DFT results

* Cu3 S2 Te2 V1 (Cmm2, No. 35): r2SCAN+rVV10 formation enthalpy -0.48 eV/atom
* Ag1 In1 Mg1 Se3 (C2221, No. 20): r2SCAN+rVV10 formation enthalpy -0.81 eV/atom
* V3Rh2 (I4/mmm): r2SCAN formation enthalpy -0.30 eV/atom
* Cs2Li2TiO4 (P-1): r2SCAN formation enthalpy -2.43 eV/atom
* As1 S2 Sb2 (C2/m, No. 12): HSE06+D3 formation enthalpy -0.22 eV/atom
* magnesium orthogermanate (P-3m1, No. 164): r2SCAN formation enthalpy -2.50 eV/atom
* Co5 Ge3 La1 (Pnma, No. 62): r2SCAN formation enthalpy -0.21 eV/atom
* monazite-type LaAsO4 (P21/c): r2SCAN formation enthalpy -2.60 eV/atom; vs experiment: formation enthalpy = -1556.9 kJ/mol, or -2.6894 eV/atom (298 K)
* La3 Na1 Te4 (I4/mmm, No. 139): r2SCAN formation enthalpy -1.75 eV/atom
* Sr2LaFe2O7 (Cmme): r2SCAN formation enthalpy -2.63 eV/atom
* Sb1 Sn1 Ti4 (I4mm, No. 107): r2SCAN formation enthalpy -0.45 eV/atom
* Ba2MnO3 (C2/c): r2SCAN formation enthalpy -2.56 eV/atom